DFT results

Calculations on monoclinic Y2Pd3Cu2 (C2/m, No. 12) with r2SCAN meta-GGA yield a R(450 nm) of 49 %, a R(550 nm) of 51 %, a R(633 nm) of 55 % and a R(650 nm) of 57 %.

Calculations on monoclinic TlAsOF4 (P21/c, No. 14) with r2SCAN meta-GGA yield an As–F nearest-neighbor distance of 1.75 Å, an As–O nearest-neighbor distance of 1.80 Å and a Tl–F nearest-neighbor distance of 2.81 Å.

Calculations on tetragonal Sc2PdGa2 (P4/mbm, No. 127) with r2SCAN meta-GGA yield an imaginary part of the interband dielectric function at 3 eV of 11 and an imaginary part of the interband dielectric function at 5 eV of 7.6.

With r2SCAN meta-GGA, we obtain for hexagonal ScCuIn (P-6m2, No. 187) a Sc 3d PDOS at E_F (states/eV/Sc atom) of 1.18, a Cu 3d PDOS at E_F (states/eV/Cu atom) of 0.12, an In 5s PDOS at E_F (states/eV/In atom) of 0.023 and an In 5p PDOS at E_F (states/eV/In atom) of 0.28.